LAK predicts that ZnCdSbN3 (Cm) has a theoretical E_gap of 0.56 eV.

PET-OMat-S (machine-learned potential) gives MnPt3Ni4 (P4/mmm) (-0.5% biaxial strain in the (001) plane) (remark: not the ground state) a strain energy E_s of 0.442 meV per atom and an avg. in-plane stress (+ = tension) of -1.109 GPa.

DFT (LDA) predicts that K2PdO2 (Cmc21) has a directional harmonic mean hole mass ⟨1/m_h*⟩⁻¹ of 2.509 mₑ.

r2SCAN+D3(BJ) predicts that Sn2Ta2SSe7 (P3m1) has a V/N of 23.8 Å³ per atom.

MACE-MPA-0+D3(BJ) (machine-learned potential) predicts that Ba3SiN3 (R-3) has an enthalpy of formation of -0.87 eV per atom.

DFT-PBEsol predicts that RbLiSiF6 (P312) has a V/N of 14.7 Å³ per atom.

MVS gives C18H12N4 (P-1) (at 1.5 GPa) a CBM effective mass of 1.04 mₑ.

AM05 predicts that Sc3IrCu2Al3 (P-62m) has a V/N of 16.7 Å³ per atom.